With HSE, we obtain for an interstitial tantalum atom in α-aluminium oxide [R-3c] (charge-state-specific ground-state geometry) (remark: the same atoms are lower as another defect; a doubtful state; the supercell may bias an open shell's anisotropy; not checked against measurements) a change in formation energy per unit tensile biaxial strain in the (001) plane for charge state +4 with the Fermi level at the valence band maximum of -203 meV/% and a formation energy change per unit tensile strain under [100] uniaxial stress, q = +4, EF at the valence band maximum of -71 meV/%.
Calculations on a pair made of tantalum incorporated on the hafnium sublattice and silicon incorporated on the hafnium sublattice in ferroelectric orthorhombic hafnium dioxide (charge-state-specific ground-state geometry) with r²SCAN (remark: the supercell may bias an open shell's anisotropy; not checked against measurements) yield a change in formation energy per unit tensile biaxial strain in the (001) plane for charge state -2 with the Fermi level at the valence band maximum of -170 meV/% and a formation energy change per unit tensile strain under [100] uniaxial stress, q = -2, EF at the valence band maximum of -41 meV/%.
Calculations on Ga on In's site next to Mo on In's site in bixbyite In2O3 [Ia-3] (in its lowest form at each charge) with HSE (remark: the supercell may bias an open shell's anisotropy; not checked against measurements) yield a lowest (most negative or least positive) strain derivative of the formation energy among defect orientations, (001) biaxial tension, charge state +1, Fermi level at the valence band maximum of 124 meV/%, a biaxial strain coefficient of the defect formation energy ((001) plane, tensile positive), highest value over all orientations, charge state +1, Fermi energy at the valence-band edge of 141 meV/%, a minimum ∂E_form/∂ε over orientations, uniaxial tension along [110] with lateral relaxation, charge state +1, Fermi level at Ev of 31 meV/% and a max. dE_f/dε over orientations (uniaxial stress ∥ [110], tensile ε > 0, q = +1, EF = E_VBM) of 60 meV/%.
Calculations on a pair made of an interstitial fluorine atom and sulfur incorporated on the oxygen sublattice in α-quartz silicon dioxide (charge-state-specific ground-state geometry) with r²SCAN (remark: the supercell may bias an open shell's anisotropy; not checked against measurements) yield a slope of the defect formation energy versus biaxial strain in the (001) plane (tensile positive) for charge state 0 of -195 meV/%, a strain derivative of the defect formation energy for uniaxial stress along [100] (tensile strain positive), charge state 0, minimum over defect orientations of -106 meV/% and a rate of change of the formation energy with uniaxial-stress tensile strain along [100], q = 0, highest value over orientations of -41 meV/%.
With HSEsol, we obtain for a pair made of zinc incorporated on the gallium sublattice and tin incorporated on the gallium sublattice in β-gallia (charge-state-specific ground-state geometry) (remark: the supercell may bias an open shell's anisotropy; not checked against measurements) a change in formation energy per unit tensile biaxial strain in the (001) plane for charge state +1 with the Fermi level at the valence band maximum of -146 meV/% and a formation energy change per unit tensile strain under [100] uniaxial stress, q = +1, EF at the valence band maximum of -19 meV/%.
With DD-r2SCAN, we obtain for technetium incorporated on the tin sublattice in rutile stannic oxide (charge-state-specific ground-state geometry) (remark: the supercell may bias an open shell's anisotropy; not checked against measurements) a change in formation energy per unit tensile biaxial strain in the (001) plane for charge state +1 with the Fermi level at the valence band maximum of 89 meV/% and a formation energy change per unit tensile strain under [100] uniaxial stress, q = +1, EF at the valence band maximum of 18 meV/%.
Calculations on La on Zr's site next to N on O's site in HfZrO4 [Pc] (an ordered alloy, in its lowest form at each charge) with r²SCAN (remark: the supercell may bias an open shell's anisotropy; not checked against measurements) yield a change in formation energy per unit tensile biaxial strain in the (001) plane for charge state +1 with the Fermi level at the valence band maximum of -285 meV/% and a formation energy change per unit tensile strain under [100] uniaxial stress, q = +1, EF at the valence band maximum of -131 meV/%.
Calculations on a pair made of an interstitial fluorine atom and chlorine incorporated on the oxygen sublattice in baddeleyite (zirconium oxide) (charge-state-specific ground-state geometry) with HSE (remark: the supercell may bias an open shell's anisotropy; not checked against measurements) yield a change in formation energy per unit tensile biaxial strain in the (001) plane for charge state -1 with the Fermi level at the valence band maximum of -194 meV/% and a formation energy change per unit tensile strain under [100] uniaxial stress, q = -1, EF at the valence band maximum of -45 meV/%.
With HSE, we obtain for a pair made of the oxygen vacancy and zirconium incorporated on the scandium sublattice in C-type scandium(III) oxide (charge-state-specific ground-state geometry) (remark: the supercell may bias an open shell's anisotropy; not checked against measurements) a min. slope of formation energy vs. (001) biaxial tensile strain across orientational variants of the defect, charge 0 of -37 meV/%, a maximum dE_f/dε over defect orientations for biaxial tensile strain in the (001) plane, charge state 0 of -2 meV/%, a strain derivative of the defect formation energy for uniaxial stress along [110] (tensile strain positive), charge state 0, minimum over defect orientations of -26 meV/% and a rate of change of the formation energy with uniaxial-stress tensile strain along [110], q = 0, highest value over orientations of 8 meV/%.
With HSEsol, we obtain for a pair made of fluorine incorporated on the oxygen sublattice and aluminum incorporated on the silicon sublattice in zircon (ZrSiO4) (charge-state-specific ground-state geometry) (remark: the supercell may bias an open shell's anisotropy; not checked against measurements) a change in formation energy per unit tensile biaxial strain in the (001) plane for charge state +1 with the Fermi level at the valence band maximum of -42 meV/%, a minimum ∂E_form/∂ε over orientations, uniaxial tension along [100] with lateral relaxation, charge state +1, Fermi level at Ev of -22 meV/% and a max. dE_f/dε over orientations (uniaxial stress ∥ [100], tensile ε > 0, q = +1, EF = E_VBM) of -18 meV/%.
Calculations on iron incorporated on the germanium sublattice in tetragonal germanium oxide (charge-state-specific ground-state geometry) with DD-r2SCAN (remark: the supercell may bias an open shell's anisotropy; not checked against measurements) yield a change in formation energy per unit tensile biaxial strain in the (001) plane for charge state -1 with the Fermi level at the valence band maximum of -97 meV/% and a formation energy change per unit tensile strain under [100] uniaxial stress, q = -1, EF at the valence band maximum of -25 meV/%.
Calculations on vanadium (V, which isn't a vacancy) on Y's site in cubic Y2O3 [Ia-3] (in its lowest form at each charge) with r²SCAN (remark: the supercell may bias an open shell's anisotropy; not checked against measurements) yield a slope of the defect formation energy versus biaxial strain in the (001) plane (tensile positive) for charge state 0 of 114 meV/%, a strain derivative of the defect formation energy for uniaxial stress along [110] (tensile strain positive), charge state 0, minimum over defect orientations of 35 meV/% and a rate of change of the formation energy with uniaxial-stress tensile strain along [110], q = 0, highest value over orientations of 57 meV/%.